crystal	symmetry	case	theory	result
platinum monosulfide	-	(101)-oriented film, ≈9 Å thick, S → Se substitution at the outermost S sites	SCAN	E_vac − E_CBM 4.96 eV
scandium aluminum nitride Sc2AlN3	Immm	N-site Si (site 2 of 2), 6.67% silicon-substituted, -1.5% equibiaxial strain in (001) ∥ cubic {110}	LDA	theoretical largest gap near EF 0.226 eV; theoretical energy gap between occupied and unoccupied states 0.000 eV
LuYAl2O6	Imm2	neutral Lu vacancy, 40-atom cell	AM05	total spin moment ms of the cell 2.998 μ_B; highest spin moment of any atom 0.452 μ_B
hafnium zirconium nitride HfZr2N3	P-3m1	-	PET-OMAD-S (machine-learned potential)	lowest optical phonon frequency at Γ (imaginary shown as negative) 122.7 1/cm